Simulation summary

formula & symmetry & theory & remark & formation energy [eV per atom] \\
\hline
HfAu2In & P4/mmm & DFT-r2SCAN & - & -0.38 \\
TiPd & P4/mmm, No. 123 & DFT-PBEsol & - & -0.51 \\
BiInSe$_{3}$ & P2$_{1}$/m, No. 11 & DFT-HSE06 & - & -0.49 \\
SnSi$_{3}$ & Cm, No. 8 & DFT-r2SCAN & - & 0.11 \\
Zr$_{3}$NbN$_{4}$ & Pm$\bar{3}$m, No. 221 & DFT (LDA) & - & -2.00 \\
Ag$_{2}$Te$_{2}$S & C2/m, No. 12 & optB86b-vdW & doubtful: it includes the strain energy of another functional's geometry & 0.02 \\
CsTlTe & P3m1 & MS2 & - & -0.63 \\
Ba$_{4}$AgAu$_{3}$Sb$_{4}$ & C2, No. 5 & DFT-PBEsol & - & -0.86 \\
Nb$_{2}$MoO$_{8}$ & Cm, No. 8 & DFT-PBEsol & - & -2.43 \\
cesium hexafluoroaurate(V) (CsAuF$_{6}$) & R$\bar{3}$, No. 148 & r²SCAN+D3(BJ)-ATM & - & -1.73 \\
Pt$_{4}$Pd$_{3}$Au$_{5}$ & Cm, No. 8 & DFT (LDA) & doubtful: it includes the strain energy of another functional's geometry & 0.01 \\
zirconium monogermanide (ZrGe) & Fm$\bar{3}$m, No. 225 & MACE-MPA-0 (machine-learned potential) & - & -0.75 \\